First-principles data

gaseous MnS2, name: manganese disulfide by binary-encounter-Bethe (BEB) theory on Hartree-Fock orbitals with an ωB97M-V threshold (remark: not checked against measurements; its ionization threshold is unsure; Hartree-Fock's electronic state may differ from DFT's; spin-contaminated) → Maxwellian EII rate coefficient at kT_e = 2 eV 4.8e-16 m³/s, Maxwellian EII rate coefficient at kT_e = 3 eV 3.5e-15 m³/s, Maxwellian EII rate coefficient at kT_e = 5 eV 2e-14 m³/s, Maxwellian EII rate coefficient at kT_e = 10 eV 8.9e-14 m³/s
gaseous ZrCl3(SMe), name: trichloro(methanethiolato)zirconium by binary-encounter-Bethe (BEB) theory on Hartree-Fock orbitals with an ωB97M-V threshold (remark: not checked against measurements; Hartree-Fock's electronic state may differ from DFT's) → Maxwellian EII rate coefficient at kT_e = 2 eV 3.4e-16 m³/s, Maxwellian EII rate coefficient at kT_e = 3 eV 3.2e-15 m³/s, Maxwellian EII rate coefficient at kT_e = 5 eV 2.3e-14 m³/s, Maxwellian EII rate coefficient at kT_e = 10 eV 1.3e-13 m³/s
gaseous MoClBr3, name: tribromochloromolybdenum by binary-encounter-Bethe (BEB) theory on Hartree-Fock orbitals with an ωB97M-V threshold (remark: not checked against measurements; Hartree-Fock's electronic state may differ from DFT's) → Maxwellian EII rate coefficient at kT_e = 2 eV 4.9e-16 m³/s, Maxwellian EII rate coefficient at kT_e = 3 eV 4e-15 m³/s, Maxwellian EII rate coefficient at kT_e = 5 eV 2.6e-14 m³/s, Maxwellian EII rate coefficient at kT_e = 10 eV 1.4e-13 m³/s
gaseous MoSCl3, name: trichlorosulfidomolybdenum by binary-encounter-Bethe (BEB) theory on Hartree-Fock orbitals with an ωB97M-V threshold (remark: not checked against measurements; Hartree-Fock's electronic state may differ from DFT's) → Maxwellian EII rate coefficient at kT_e = 2 eV 3e-16 m³/s, Maxwellian EII rate coefficient at kT_e = 3 eV 2.7e-15 m³/s, Maxwellian EII rate coefficient at kT_e = 5 eV 2e-14 m³/s, Maxwellian EII rate coefficient at kT_e = 10 eV 1.1e-13 m³/s
gaseous Sn(SH)2, name: bis(sulfanyl)tin by binary-encounter-Bethe (BEB) theory on Hartree-Fock orbitals with an ωB97M-V threshold (remark: not checked against measurements) → Maxwellian EII rate coefficient at kT_e = 2 eV 6.6e-16 m³/s, Maxwellian EII rate coefficient at kT_e = 3 eV 4.6e-15 m³/s, Maxwellian EII rate coefficient at kT_e = 5 eV 2.5e-14 m³/s, Maxwellian EII rate coefficient at kT_e = 10 eV 1.1e-13 m³/s
gaseous SiF3(OAc), name: (acetato)trifluorosilane by binary-encounter-Bethe (BEB) theory on Hartree-Fock orbitals with an ωB97M-V threshold (remark: not checked against measurements) → Maxwellian EII rate coefficient at kT_e = 2 eV 4.7e-17 m³/s, Maxwellian EII rate coefficient at kT_e = 3 eV 5.8e-16 m³/s, Maxwellian EII rate coefficient at kT_e = 5 eV 5.9e-15 m³/s, Maxwellian EII rate coefficient at kT_e = 10 eV 4.6e-14 m³/s
gaseous Mn(O2CH)2, name: bis(formato)manganese by binary-encounter-Bethe (BEB) theory on Hartree-Fock orbitals with an ωB97M-V threshold (remark: not checked against measurements; Hartree-Fock's electronic state may differ from DFT's) → Maxwellian EII rate coefficient at kT_e = 2 eV 1.4e-16 m³/s, Maxwellian EII rate coefficient at kT_e = 3 eV 1.3e-15 m³/s, Maxwellian EII rate coefficient at kT_e = 5 eV 1e-14 m³/s, Maxwellian EII rate coefficient at kT_e = 10 eV 6.1e-14 m³/s
gaseous ZrCl3, name: zirconium trichloride by binary-encounter-Bethe (BEB) theory on Hartree-Fock orbitals with an ωB97M-V threshold (remark: not checked against measurements; Hartree-Fock's electronic state may differ from DFT's) → Maxwellian EII rate coefficient at kT_e = 2 eV 3.4e-16 m³/s, Maxwellian EII rate coefficient at kT_e = 3 eV 2.7e-15 m³/s, Maxwellian EII rate coefficient at kT_e = 5 eV 1.8e-14 m³/s, Maxwellian EII rate coefficient at kT_e = 10 eV 9.3e-14 m³/s
gaseous CF3CH2CHF2, name: 1,1,1,3,3-pentafluoropropane by binary-encounter-Bethe (BEB) theory on Hartree-Fock orbitals with an ωB97M-V threshold (remark: not checked against measurements; its ionization threshold is unsure) → Maxwellian EII rate coefficient at kT_e = 2 eV 1.9e-17 m³/s, Maxwellian EII rate coefficient at kT_e = 3 eV 3.2e-16 m³/s, Maxwellian EII rate coefficient at kT_e = 5 eV 3.9e-15 m³/s, Maxwellian EII rate coefficient at kT_e = 10 eV 3.5e-14 m³/s
gaseous Ta(NtBu)(NH2)3, name: triamido(tert-butylimido)tantalum by binary-encounter-Bethe (BEB) theory on Hartree-Fock orbitals with an ωB97M-V threshold (remark: not checked against measurements; Hartree-Fock's electronic state may differ from DFT's) → Maxwellian EII rate coefficient at kT_e = 2 eV 8.6e-16 m³/s, Maxwellian EII rate coefficient at kT_e = 3 eV 5.9e-15 m³/s, Maxwellian EII rate coefficient at kT_e = 5 eV 3.5e-14 m³/s, Maxwellian EII rate coefficient at kT_e = 10 eV 1.8e-13 m³/s
gaseous GeH(CF3), name: hydrido(trifluoromethyl)germanium by binary-encounter-Bethe (BEB) theory on Hartree-Fock orbitals with an ωB97M-V threshold (remark: not checked against measurements) → Maxwellian EII rate coefficient at kT_e = 2 eV 1.7e-16 m³/s, Maxwellian EII rate coefficient at kT_e = 3 eV 1.3e-15 m³/s, Maxwellian EII rate coefficient at kT_e = 5 eV 8.3e-15 m³/s, Maxwellian EII rate coefficient at kT_e = 10 eV 4.5e-14 m³/s
gaseous SnMe(CF3), name: methyl(trifluoromethyl)tin by binary-encounter-Bethe (BEB) theory on Hartree-Fock orbitals with an ωB97M-V threshold (remark: not checked against measurements) → Maxwellian EII rate coefficient at kT_e = 2 eV 3.5e-16 m³/s, Maxwellian EII rate coefficient at kT_e = 3 eV 2.4e-15 m³/s, Maxwellian EII rate coefficient at kT_e = 5 eV 1.4e-14 m³/s, Maxwellian EII rate coefficient at kT_e = 10 eV 6.9e-14 m³/s
gaseous Zn(OiPr), name: isopropoxozinc by binary-encounter-Bethe (BEB) theory on Hartree-Fock orbitals with an ωB97M-V threshold (remark: not checked against measurements) → Maxwellian EII rate coefficient at kT_e = 2 eV 3.7e-16 m³/s, Maxwellian EII rate coefficient at kT_e = 3 eV 2.6e-15 m³/s, Maxwellian EII rate coefficient at kT_e = 5 eV 1.6e-14 m³/s, Maxwellian EII rate coefficient at kT_e = 10 eV 8.1e-14 m³/s
gaseous ScCl2, name: scandium dichloride by binary-encounter-Bethe (BEB) theory on Hartree-Fock orbitals with an ωB97M-V threshold (remark: not checked against measurements; Hartree-Fock's electronic state may differ from DFT's) → Maxwellian EII rate coefficient at kT_e = 2 eV 3.4e-16 m³/s, Maxwellian EII rate coefficient at kT_e = 3 eV 2.6e-15 m³/s, Maxwellian EII rate coefficient at kT_e = 5 eV 1.7e-14 m³/s, Maxwellian EII rate coefficient at kT_e = 10 eV 8.1e-14 m³/s
gaseous Sn(OH), name: hydroxotin by binary-encounter-Bethe (BEB) theory on Hartree-Fock orbitals with an ωB97M-V threshold (remark: not checked against measurements) → Maxwellian EII rate coefficient at kT_e = 2 eV 9.6e-16 m³/s, Maxwellian EII rate coefficient at kT_e = 3 eV 4.3e-15 m³/s, Maxwellian EII rate coefficient at kT_e = 5 eV 1.7e-14 m³/s, Maxwellian EII rate coefficient at kT_e = 10 eV 6.1e-14 m³/s
gaseous LuH, name: lutetium monohydride by binary-encounter-Bethe (BEB) theory on Hartree-Fock orbitals with an ωB97M-V threshold (remark: not checked against measurements; Hartree-Fock's electronic state may differ from DFT's) → Maxwellian EII rate coefficient at kT_e = 2 eV 1.5e-15 m³/s, Maxwellian EII rate coefficient at kT_e = 3 eV 6.3e-15 m³/s, Maxwellian EII rate coefficient at kT_e = 5 eV 2.3e-14 m³/s, Maxwellian EII rate coefficient at kT_e = 10 eV 7.2e-14 m³/s
gaseous Co(CO)2(NO)(OH2), name: aquadicarbonyl(nitrosyl)cobalt by binary-encounter-Bethe (BEB) theory on Hartree-Fock orbitals with an ωB97M-V threshold (remark: not checked against measurements; its ionization threshold is unsure; Hartree-Fock's electronic state may differ from DFT's; spin-contaminated) → Maxwellian EII rate coefficient at kT_e = 2 eV 3e-16 m³/s, Maxwellian EII rate coefficient at kT_e = 3 eV 1.9e-15 m³/s, Maxwellian EII rate coefficient at kT_e = 5 eV 1.1e-14 m³/s, Maxwellian EII rate coefficient at kT_e = 10 eV 6.4e-14 m³/s
gaseous IrCp(SMe2), name: (cyclopentadienyl)(dimethyl sulfide)iridium by binary-encounter-Bethe (BEB) theory on Hartree-Fock orbitals with an ωB97M-V threshold (remark: not checked against measurements; Hartree-Fock's electronic state may differ from DFT's; a ground state's spin is unsure) → Maxwellian EII rate coefficient at kT_e = 2 eV 2.4e-15 m³/s, Maxwellian EII rate coefficient at kT_e = 3 eV 1.2e-14 m³/s, Maxwellian EII rate coefficient at kT_e = 5 eV 5.3e-14 m³/s, Maxwellian EII rate coefficient at kT_e = 10 eV 2.2e-13 m³/s
gaseous Al(NCO), name: (isocyanato)aluminium by binary-encounter-Bethe (BEB) theory on Hartree-Fock orbitals with an ωB97M-V threshold (remark: not checked against measurements) → Maxwellian EII rate coefficient at kT_e = 2 eV 3.3e-16 m³/s, Maxwellian EII rate coefficient at kT_e = 3 eV 2.2e-15 m³/s, Maxwellian EII rate coefficient at kT_e = 5 eV 1.2e-14 m³/s, Maxwellian EII rate coefficient at kT_e = 10 eV 5.6e-14 m³/s
gaseous In(hfac), name: (hexafluoroacetylacetonato)indium by binary-encounter-Bethe (BEB) theory on Hartree-Fock orbitals with an ωB97M-V threshold (remark: not checked against measurements) → Maxwellian EII rate coefficient at kT_e = 2 eV 2.8e-16 m³/s, Maxwellian EII rate coefficient at kT_e = 3 eV 2.2e-15 m³/s, Maxwellian EII rate coefficient at kT_e = 5 eV 1.5e-14 m³/s, Maxwellian EII rate coefficient at kT_e = 10 eV 8.9e-14 m³/s
gaseous Rh(C5Me5), name: (pentamethylcyclopentadienyl)rhodium by binary-encounter-Bethe (BEB) theory on Hartree-Fock orbitals with an ωB97M-V threshold (remark: not checked against measurements; Hartree-Fock's electronic state may differ from DFT's) → Maxwellian EII rate coefficient at kT_e = 2 eV 2.8e-15 m³/s, Maxwellian EII rate coefficient at kT_e = 3 eV 1.3e-14 m³/s, Maxwellian EII rate coefficient at kT_e = 5 eV 5.6e-14 m³/s, Maxwellian EII rate coefficient at kT_e = 10 eV 2.4e-13 m³/s
gaseous GeCl3(acac), name: (acetylacetonato)trichlorogermane by binary-encounter-Bethe (BEB) theory on Hartree-Fock orbitals with an ωB97M-V threshold (remark: not checked against measurements) → Maxwellian EII rate coefficient at kT_e = 2 eV 3.9e-16 m³/s, Maxwellian EII rate coefficient at kT_e = 3 eV 3.7e-15 m³/s, Maxwellian EII rate coefficient at kT_e = 5 eV 2.7e-14 m³/s, Maxwellian EII rate coefficient at kT_e = 10 eV 1.5e-13 m³/s
gaseous InH(OH)2, name: hydridodihydroxoindium by binary-encounter-Bethe (BEB) theory on Hartree-Fock orbitals with an ωB97M-V threshold (remark: not checked against measurements) → Maxwellian EII rate coefficient at kT_e = 2 eV 1e-16 m³/s, Maxwellian EII rate coefficient at kT_e = 3 eV 1e-15 m³/s, Maxwellian EII rate coefficient at kT_e = 5 eV 7.7e-15 m³/s, Maxwellian EII rate coefficient at kT_e = 10 eV 4.5e-14 m³/s
gaseous HfCl3(dmp), name: trichloro(3-dimethylaminopropyl)hafnium by binary-encounter-Bethe (BEB) theory on Hartree-Fock orbitals with an ωB97M-V threshold (remark: not checked against measurements; Hartree-Fock's electronic state may differ from DFT's) → Maxwellian EII rate coefficient at kT_e = 2 eV 4.7e-16 m³/s, Maxwellian EII rate coefficient at kT_e = 3 eV 4.4e-15 m³/s, Maxwellian EII rate coefficient at kT_e = 5 eV 3.2e-14 m³/s, Maxwellian EII rate coefficient at kT_e = 10 eV 1.8e-13 m³/s
gaseous SiMe(NMe2)3, name: tris(dimethylamino)(methyl)silane by binary-encounter-Bethe (BEB) theory on Hartree-Fock orbitals with an ωB97M-V threshold (remark: not checked against measurements) → Maxwellian EII rate coefficient at kT_e = 2 eV 7.9e-16 m³/s, Maxwellian EII rate coefficient at kT_e = 3 eV 5.6e-15 m³/s, Maxwellian EII rate coefficient at kT_e = 5 eV 3.5e-14 m³/s, Maxwellian EII rate coefficient at kT_e = 10 eV 1.9e-13 m³/s
gaseous ScH2, name: scandium dihydride by binary-encounter-Bethe (BEB) theory on Hartree-Fock orbitals with an ωB97M-V threshold (remark: not checked against measurements; Hartree-Fock's electronic state may differ from DFT's) → Maxwellian EII rate coefficient at kT_e = 2 eV 7.1e-16 m³/s, Maxwellian EII rate coefficient at kT_e = 3 eV 3.7e-15 m³/s, Maxwellian EII rate coefficient at kT_e = 5 eV 1.6e-14 m³/s, Maxwellian EII rate coefficient at kT_e = 10 eV 6e-14 m³/s
gaseous Si(OMe)3(StBu), name: (tert-butanethiolato)trimethoxysilane by binary-encounter-Bethe (BEB) theory on Hartree-Fock orbitals with an ωB97M-V threshold (remark: not checked against measurements) → Maxwellian EII rate coefficient at kT_e = 2 eV 5.6e-16 m³/s, Maxwellian EII rate coefficient at kT_e = 3 eV 4.6e-15 m³/s, Maxwellian EII rate coefficient at kT_e = 5 eV 3.2e-14 m³/s, Maxwellian EII rate coefficient at kT_e = 10 eV 1.8e-13 m³/s
gaseous BMe2(SiCl3), name: dimethyl(trichlorosilyl)borane by binary-encounter-Bethe (BEB) theory on Hartree-Fock orbitals with an ωB97M-V threshold (remark: not checked against measurements) → Maxwellian EII rate coefficient at kT_e = 2 eV 2.8e-16 m³/s, Maxwellian EII rate coefficient at kT_e = 3 eV 2.8e-15 m³/s, Maxwellian EII rate coefficient at kT_e = 5 eV 2.2e-14 m³/s, Maxwellian EII rate coefficient at kT_e = 10 eV 1.2e-13 m³/s
gaseous Cu(acac)2, name: bis(acetylacetonato)copper by binary-encounter-Bethe (BEB) theory on Hartree-Fock orbitals with an ωB97M-V threshold (remark: not checked against measurements; Hartree-Fock's electronic state may differ from DFT's) → Maxwellian EII rate coefficient at kT_e = 2 eV 6.8e-16 m³/s, Maxwellian EII rate coefficient at kT_e = 3 eV 4.9e-15 m³/s, Maxwellian EII rate coefficient at kT_e = 5 eV 3.2e-14 m³/s, Maxwellian EII rate coefficient at kT_e = 10 eV 1.8e-13 m³/s
gaseous Ir(CO)3, name: tricarbonyliridium by binary-encounter-Bethe (BEB) theory on Hartree-Fock orbitals with an ωB97M-V threshold (remark: not checked against measurements; Hartree-Fock's electronic state may differ from DFT's) → Maxwellian EII rate coefficient at kT_e = 2 eV 4.4e-16 m³/s, Maxwellian EII rate coefficient at kT_e = 3 eV 2.9e-15 m³/s, Maxwellian EII rate coefficient at kT_e = 5 eV 1.6e-14 m³/s, Maxwellian EII rate coefficient at kT_e = 10 eV 8.3e-14 m³/s
gaseous [GaBr3]2, name: gallium tribromide dimer by binary-encounter-Bethe (BEB) theory on Hartree-Fock orbitals with an ωB97M-V threshold (remark: not checked against measurements) → Maxwellian EII rate coefficient at kT_e = 2 eV 5.4e-16 m³/s, Maxwellian EII rate coefficient at kT_e = 3 eV 5.2e-15 m³/s, Maxwellian EII rate coefficient at kT_e = 5 eV 3.7e-14 m³/s, Maxwellian EII rate coefficient at kT_e = 10 eV 1.9e-13 m³/s
gaseous InH2(NH2), name: amidodihydridoindium by binary-encounter-Bethe (BEB) theory on Hartree-Fock orbitals with an ωB97M-V threshold (remark: not checked against measurements) → Maxwellian EII rate coefficient at kT_e = 2 eV 2.7e-16 m³/s, Maxwellian EII rate coefficient at kT_e = 3 eV 2e-15 m³/s, Maxwellian EII rate coefficient at kT_e = 5 eV 1.2e-14 m³/s, Maxwellian EII rate coefficient at kT_e = 10 eV 5.6e-14 m³/s